Calculations on a C atom (in C7H9Ru; bonded to 2 H and 2 C) of the adsorbed product of the step O-H* + Ru(EtCp)(dmpd) → O-Ru(EtCp)* + Hdmpd (dmpd = 2,4-dimethylpentadienyl) on α-cristobalite SiO₂ (101) with silanol number αOH = 4.9 nm⁻² (single silanols) (surface coverage 0.61 nm⁻²) with r2SCAN ΔSCF on r2SCAN+rVV10 geometries (remark: not checked against measurements; the product may have lower forms) yield a core-level C 1s binding-energy shift (relative to C bonded to 2 H and 2 C in gaseous Ru(EtCp)(dmpd)) of 0.14 eV, an initial-state part of the C 1s shift (relative to C bonded to 2 H and 2 C in gaseous Ru(EtCp)(dmpd)) of 0.57 eV and a final-state (screening) part of the C 1s shift (relative to C bonded to 2 H and 2 C in gaseous Ru(EtCp)(dmpd)) of -0.43 eV.